[WC] RuRh3 (space group I4/mmm), (100) surface, 3.8 Å film: WF = 5.1 eV